First-principles data

With r2SCAN meta-GGA, we obtain for Sr2SnSiN4 (P21) an average volume per atom of 14.9 Å³/atom.